Within LAK, sodium on the calcium site in hR6-calcium disilicide (1 in 8) is found to have a DOS within ~0.4 eV of EF of 0.099 states/eV per atom.